Simulation summary

At the r²SCAN level, a Ga dangling bond (backed by three N) with added NH2 near the interface of Al2SiO5 on GaN(0001) (at a depth of 0.8 Å in GaN, measured from interface 1 between its Ga face (0001) and Al2SiO5) (remark: one site in one model; the passivant also bonds to other atoms; its depth differs with its charge; this method missed its lab check) shows a length of the N-H bond, charge 0 of 1.013 Å, a harmonic-approximation N-H stretch wavenumber ν̃ at q = 0 of 3518 cm⁻¹, an anharmonic N–H stretching frequency, charge state 0 of 3367 cm⁻¹, a harmonic N-D stretch wavenumber at charge state 0 of 2571 cm⁻¹ and an anharmonic N-D stretch wavenumber at charge state 0 of 2489 cm⁻¹.
According to r²SCAN, near-interface Si dangling bond (N3 backbonds) + NH2, Si3N4 on polar GaN (5.1 Å into amorphous Si3N4 from interface 2 (N face, (000-1), of GaN)) (remark: one site in one model; this method missed its lab check) has a length of the N-H bond, charge 0 of 1.005 Å, a harmonic-approximation N-H stretch wavenumber ν̃ at q = 0 of 3624 cm⁻¹, an anharmonic N–H stretching frequency, charge state 0 of 3478 cm⁻¹, a harmonic N-D stretch wavenumber at charge state 0 of 2648 cm⁻¹ and an anharmonic N-D stretch wavenumber at charge state 0 of 2570 cm⁻¹.